First-principles data

compound & system & method & remark & result \\
\hline
clean Si(111)-2×2 with adatoms & band of the bend of SiH bonded to three Si (2 modes per cell) at the reacting site after the step GeH4(g) → GeH3* + H* (at an adatom and the nearest rest atom (bare Si and bare Si)), in-plane cell area of 1.5 nm² & r2SCAN+rVV10 & the product may have lower forms & harmonic wavenumber (intensity-weighted mean) 627 cm-1; harmonic wavenumber with D in place of H 468 cm-1 \\
OH-terminated α-cristobalite SiO2(101) with 4.9 single Si-OH groups per nm² & loss peak (mostly the Si-O stretch of O bonded to two Si) in the infrared difference spectrum (after less before, reacting groups only, field normal to the surface, 20 cm-1 line width) of the step O-SiH3* + H2O → O-SiH2(OH)* + H2 (earlier: SiH3(NiPr2) binds at O-H and loses NiPr2 as HNiPr2), in-plane cell area of 1.6 nm² & r2SCAN+rVV10 & such values missed their lab check in r2SCAN+rVV10; the product may have lower forms & harmonic wavenumber 1158 cm-1 \\
monoclinic hafnium(IV) oxide & F_i-H_i pair, charge +1, C1 symmetry, local vibrational mode: the highest of 3, mainly a stretch of O-H & r2SCAN meta-GGA & - & harmonic wavenumber 3561 cm-1; harmonic wavenumber (D in place of the defect's H) 2590 cm-1; harmonic wavenumber (¹⁸O in place of ¹⁶O at an O 0.97 Å from the defect's H) 3550 cm-1 \\
β-Si3N4(0001) with surface densities of 6.0 nm⁻² for NH2 and 6.0 nm⁻² for NH & band of the antisymmetric deformation of CH3 bonded to C (2 modes per cell) at the reacting site after the step N-H* + Si(nPr)Cl3 → N-Si(nPr)Cl2* + HCl, in-plane cell area of 1.5 nm² & r2SCAN+rVV10 & such values missed their lab check in r2SCAN+rVV10; the product may have lower forms & harmonic wavenumber (intensity-weighted mean) 1484 cm-1; harmonic wavenumber with D in place of H 1065 cm-1 \\
Ge (germanium) & O_i, at the measured lattice, charge 0, C1 but nearly C2 symmetry, local vibrational mode: the 2nd highest of 2 & RPBE & - & harmonic wavenumber (64-site cell, one k-point) 420 cm-1 \\